Calculated properties

BSi₂As (space group I-42d) (+1.5% biaxial strain parallel to (001)) was studied in B3PW91, where its mean atomic volume equals 16.6 Å³ per atom.